{"formula": "AlSnMn2", "sg": "P4/mmm", "xc": "PBEsol+SOC", "theoretical band gap [eV]": 0.00}
{"formula": "C10H14N4NiO10", "sg": "P-1", "case": "at p = 2 GPa", "xc": "rVV10", "remark": "doubtful", "hole conductivity effective mass (directional harmonic mean) [mₑ]": 7.638}
{"formula": "Ga4InAs3Sb2", "sg": "R3m", "xc": "PET-OMat-S (machine-learned potential)", "atomic volume [Å3/atom]": 27.5}
{"formula": "Cu8PtFe2", "sg": "C2/m", "xc": "EAM (force field)", "lowest optical phonon frequency at Γ (imaginary shown as negative) [cm⁻¹]": 89.52}
{"formula": "SnZn2PbS4", "sg": "Pmmm", "xc": "r2SCAN", "atomic volume [Å3/atom]": 21.0}
{"formula": "Co2Nb", "sg": "P63/mmc", "case": "biaxial ε∥ = -1.6%, (0001) plane", "xc": "r2SCAN", "average DOS within approximately ±0.4 eV of the Fermi level [states/eV per atom]": 1.315, "DOS spin polarization near EF [%]": -9.50, "highest spin magnetic moment among all atomic sites [μ_B]": 1.298}
{"formula": "Ge2N2O", "sg": "Imm2", "case": "biaxial ε∥ = -1%, (100) plane", "xc": "PBEsol", "static dielectric constant ε0": 7.8}
{"formula": "GaTaZrC", "sg": "P3m1", "xc": "HSE06", "ΔHf [eV atom⁻¹]": -0.78}
{"formula": "USbBi", "sg": "P4/nmm", "xc": "r2SCAN", "average DOS within approximately ±0.4 eV of the Fermi level [states/eV per atom]": 1.001, "highest spin magnetic moment among all atomic sites [μ_B]": 2.299}
{"formula": "AlIn3N3Sb", "sg": "Pm", "xc": "PET-MAD-S 1.6 (machine-learned potential)", "remark": "without LO-TO splitting", "highest phonon wavenumber at q = 0 (without LO–TO splitting) [cm⁻¹]": 677}
{"formula": "CrMn2GeS6", "sg": "R3", "xc": "HSE06", "magnetic moment [μ_B/atom]": 1.02}
{"formula": "Zr2Hf2SSe7", "sg": "P3m1", "case": "biaxial ε∥ = -1.5%, (0001) plane", "xc": "rev-vdW-DF2", "E(ε) − E(0) [meV atom⁻¹]": 4.943, "mean biaxial stress (tension positive) [GPa]": -1.969}
{"formula": "C6H3I3", "sg": "P212121", "xc": "HSE06+D3", "remark": "without LO-TO splitting", "highest phonon wavenumber at q = 0 (without LO–TO splitting) [cm⁻¹]": 3209}
{"formula": "Co2Ru3", "sg": "I4/mmm", "case": "+1.2% axial strain in the [001] direction", "xc": "PBEsol", "⟨ε⊥⟩ [%]": -0.384}
{"formula": "SnZnSe2", "sg": "P3m1", "case": "at 6 GPa", "xc": "r2SCAN+D3(BJ)", "lattice parameter a [Å]": 3.881, "length of lattice vector c [Å]": 14.67, "volumetric mass density [g/cm3]": 5.936, "mean nearest-neighbour distance [Å]": 2.491, "minimum distance from Se to its nearest neighbors [Å]": 2.309, "longest Se bond length in the first coordination shell [Å]": 2.685}
{"formula": "Zn4RuLu", "sg": "F-43m", "xc": "rMS-RPBEl", "average DOS within approximately ±0.2 eV of the Fermi level [states/eV per atom]": 0.593}
{"formula": "lithium orthovanadate (Li3VO4)", "sg": "I-42m", "xc": "WC", "remark": "doubtful", "electron effective mass m* [mₑ]": 4.42}
{"formula": "Au4NbZn3", "sg": "P4/mmm", "xc": "PBEsol", "second-order elastic constant C33 [GPa]": 178.8, "second-order elastic constant C44 [GPa]": 73.56, "Poisson's ratio νH in the Hill approximation": 0.374, "longitudinal acoustic velocity (polycrystalline average) [km s⁻¹]": 3.880, "polycrystalline transverse sound velocity [km s⁻¹]": 1.741, "elastic Debye temperature θD [K]": 233.3}
{"formula": "Ga2Ca2O5", "sg": "Ima2", "case": "biaxial ε∥ = +2%, (001) plane", "xc": "r2SCAN", "longest Ca bond length in the first coordination shell [Å]": 2.562, "lattice strain Δd/d0 of the (001) planes [%]": -1.350}
{"formula": "C20H14N4", "sg": "P-1", "case": "at p = 3 GPa", "xc": "rVV10", "atomic volume [Å3/atom]": 8.4}
{"formula": "PdFe3Ir3", "sg": "Cmcm", "xc": "PBEsol+DMFT", "maximum PM-phase persistent d-shell moment [μ_B]": 2.336, "max. instantaneous d moment [μ_B]": 2.657}
{"formula": "Sn3Bi2As6", "sg": "R3m", "xc": "r2SCAN", "atomic volume [Å3/atom]": 25.5}
{"formula": "Hf2Si5C7", "sg": "R3m", "xc": "r2SCAN", "electron effective mass m* [mₑ]": 0.49}
{"formula": "LuCl3", "sg": "P63/m", "xc": "PBEsol", "theoretical direct gap Eg,dir [eV]": 3.752}